First-principles data

wurtzite gallium nitride, complex of substitutional As on the N site and substitutional Zn on the Ga site, in its lowest form at each charge by r2SCAN (remark: the spin is unsure; not checked against measurements) -> lowest of the three principal elastic dipole components, charge +1, Fermi level pinned to the VBM (positive = lattice dilation) 13.9 eV, median eigenvalue of P<sub>ij</sub> for q = +1 and E<sub>F</sub> = E<sub>v</sub> (positive = lattice expansion) 23.5 eV, elastic dipole tensor, max. principal value (q = +1, E<sub>F</sub> at VBM, > 0 for expansion) 24.0 eV
beta-gallium oxide, complex of substitutional Ca on the Ga site and substitutional Fe on the Ga site, in its lowest form at each charge by DD-r2SCAN (remark: the supercell may bias an open shell's anisotropy; not checked against measurements) -> lowest of the three principal elastic dipole components, charge +1, Fermi level pinned to the VBM (positive = lattice dilation) 8.8 eV, median eigenvalue of P<sub>ij</sub> for q = +1 and E<sub>F</sub> = E<sub>v</sub> (positive = lattice expansion) 9.3 eV, elastic dipole tensor, max. principal value (q = +1, E<sub>F</sub> at VBM, > 0 for expansion) 14.3 eV
C in Fd-3m, Be on C's site next to a vacancy of C, in its lowest form at each charge by HSEsol -> lowest eigenvalue of the elastic dipole tensor in charge state 0 (positive for lattice expansion) -17.3 eV, median of the three elastic dipole tensor eigenvalues for the defect with charge 0 (positive when the crystal tends to expand) 8.8 eV, elastic dipole tensor, max. principal value (q = 0, > 0 for expansion) 8.8 eV
HfZrO4 in Pc, C on O's site next to Y on Zr's site, an ordered alloy, in its lowest form at each charge by DD-r2SCAN (remark: not checked against measurements) -> lowest of the three principal elastic dipole components, charge +1, Fermi level pinned to the VBM (positive = lattice dilation) 8.1 eV, median eigenvalue of P<sub>ij</sub> for q = +1 and E<sub>F</sub> = E<sub>v</sub> (positive = lattice expansion) 12.2 eV, elastic dipole tensor, max. principal value (q = +1, E<sub>F</sub> at VBM, > 0 for expansion) 21.8 eV
wurtzite beryllium oxide, N interstitial, in the lowest form on its migration path by HSE06 (remark: not checked against measurements) -> lowest of the three principal elastic dipole components, charge -3, Fermi level pinned to the VBM (positive = lattice dilation) 24.8 eV, median eigenvalue of P<sub>ij</sub> for q = -3 and E<sub>F</sub> = E<sub>v</sub> (positive = lattice expansion) 34.6 eV, elastic dipole tensor, max. principal value (q = -3, E<sub>F</sub> at VBM, > 0 for expansion) 42.9 eV
corundum (alumina), complex of substitutional Ge on the Al site and substitutional Hf on the Al site, in its lowest form at each charge by DD-r2SCAN (remark: not checked against measurements) -> lowest eigenvalue of the elastic dipole tensor in charge state 0 (positive for lattice expansion) 28.8 eV, median of the three elastic dipole tensor eigenvalues for the defect with charge 0 (positive when the crystal tends to expand) 36.1 eV, elastic dipole tensor, max. principal value (q = 0, > 0 for expansion) 36.1 eV
monoclinic hafnium oxide in P2<sub>1</sub>/c, #14, complex of substitutional N on the O site and substitutional N on the O site, in its lowest form at each charge by r2SCAN (remark: the spin is unsure; the supercell may bias an open shell's anisotropy; not checked against measurements) -> lowest of the three principal elastic dipole components, charge +2, Fermi level pinned to the VBM (positive = lattice dilation) 1.6 eV, median eigenvalue of P<sub>ij</sub> for q = +2 and E<sub>F</sub> = E<sub>v</sub> (positive = lattice expansion) 5.8 eV, elastic dipole tensor, max. principal value (q = +2, E<sub>F</sub> at VBM, > 0 for expansion) 11.3 eV
BN (boron nitride) in F-43m, #216, complex of substitutional Mg on the B site and the H interstitial, in its lowest form at each charge by r2SCAN (remark: not checked against measurements) -> lowest of the three principal elastic dipole components, charge -2, Fermi level pinned to the VBM (positive = lattice dilation) 34.4 eV, median eigenvalue of P<sub>ij</sub> for q = -2 and E<sub>F</sub> = E<sub>v</sub> (positive = lattice expansion) 35.5 eV, elastic dipole tensor, max. principal value (q = -2, E<sub>F</sub> at VBM, > 0 for expansion) 40.2 eV
3C-silicon carbide, complex of substitutional Te on the Si site and the Si vacancy, in the lowest form on its migration path by HSE06 (remark: depends on the cell's size; not checked against measurements) -> lowest eigenvalue of the elastic dipole tensor in charge state 0 (positive for lattice expansion) -29.9 eV, median of the three elastic dipole tensor eigenvalues for the defect with charge 0 (positive when the crystal tends to expand) 5.4 eV, elastic dipole tensor, max. principal value (q = 0, > 0 for expansion) 12.0 eV
tetragonal rutile tin dioxide, substitutional S on the O site, in its lowest form at each charge by r2SCAN (remark: not checked against measurements) -> lowest eigenvalue of the elastic dipole tensor in charge state 0 (positive for lattice expansion) 4.9 eV, median of the three elastic dipole tensor eigenvalues for the defect with charge 0 (positive when the crystal tends to expand) 17.7 eV, elastic dipole tensor, max. principal value (q = 0, > 0 for expansion) 27.8 eV
monoclinic ZrO2 in P21/c, Sc on Zr's site next to interstitial H, in its lowest form at each charge by r2SCAN (remark: not checked against measurements) -> lowest eigenvalue of the elastic dipole tensor in charge state 0 (positive for lattice expansion) -3.1 eV, median of the three elastic dipole tensor eigenvalues for the defect with charge 0 (positive when the crystal tends to expand) -1.3 eV, elastic dipole tensor, max. principal value (q = 0, > 0 for expansion) 2.1 eV
wurtzite aluminum nitride, complex of substitutional Ge on the Al site and substitutional Sc on the Al site, in its lowest form at each charge by HSE06 (remark: not checked against measurements) -> lowest of the three principal elastic dipole components, charge -1, Fermi level pinned to the VBM (positive = lattice dilation) 11.1 eV, median eigenvalue of P<sub>ij</sub> for q = -1 and E<sub>F</sub> = E<sub>v</sub> (positive = lattice expansion) 22.5 eV, elastic dipole tensor, max. principal value (q = -1, E<sub>F</sub> at VBM, > 0 for expansion) 25.1 eV
cubic yttrium oxide in Ia-3, #206, substitutional Sc on the Y site, in its lowest form at each charge by DD-r2SCAN (remark: the supercell may bias an open shell's anisotropy; not checked against measurements) -> lowest of the three principal elastic dipole components, charge -1, Fermi level pinned to the VBM (positive = lattice dilation) -6.5 eV, median eigenvalue of P<sub>ij</sub> for q = -1 and E<sub>F</sub> = E<sub>v</sub> (positive = lattice expansion) -4.6 eV, elastic dipole tensor, max. principal value (q = -1, E<sub>F</sub> at VBM, > 0 for expansion) -2.2 eV
diamond cubic silicon in Fd-3m, #227, complex of substitutional In and substitutional Zn, in its lowest form at each charge by r2SCAN -> lowest of the three principal elastic dipole components, charge -1, Fermi level pinned to the VBM (positive = lattice dilation) -2.5 eV, median eigenvalue of P<sub>ij</sub> for q = -1 and E<sub>F</sub> = E<sub>v</sub> (positive = lattice expansion) 12.8 eV, elastic dipole tensor, max. principal value (q = -1, E<sub>F</sub> at VBM, > 0 for expansion) 12.8 eV
theta-TaN in P-6m2, Au on Ta's site next to a vacancy of Ta, in the lowest form on its migration path by r2SCAN (remark: a rival form or path lies close; not checked against measurements) -> lowest principal elastic dipole moment (positive sign: defect expands the lattice) -18.1 eV, second-largest principal component of the elastic dipole tensor (positive if the defect expands the lattice) 6.7 eV, P<sub>1</sub> (elastic dipole principal values ordered P<sub>1</sub> ≥ P<sub>2</sub> ≥ P<sub>3</sub>, positive for dilatation of the crystal) 7.3 eV
germanium-I, complex of a vacancy and a vacancy, in its lowest form at each charge by HSE06 (remark: the spin is unsure) -> lowest of the three principal elastic dipole components, charge -2, Fermi level pinned to the VBM (positive = lattice dilation) -15.4 eV, median eigenvalue of P<sub>ij</sub> for q = -2 and E<sub>F</sub> = E<sub>v</sub> (positive = lattice expansion) -15.4 eV, elastic dipole tensor, max. principal value (q = -2, E<sub>F</sub> at VBM, > 0 for expansion) -8.2 eV
alpha-quartz SiO2 in P3221, B on Si's site next to S on O's site, in its lowest form at each charge by DD-r2SCAN (remark: not checked against measurements) -> lowest of the three principal elastic dipole components, charge -1, Fermi level pinned to the VBM (positive = lattice dilation) -2.9 eV, median eigenvalue of P<sub>ij</sub> for q = -1 and E<sub>F</sub> = E<sub>v</sub> (positive = lattice expansion) -1.3 eV, elastic dipole tensor, max. principal value (q = -1, E<sub>F</sub> at VBM, > 0 for expansion) 9.0 eV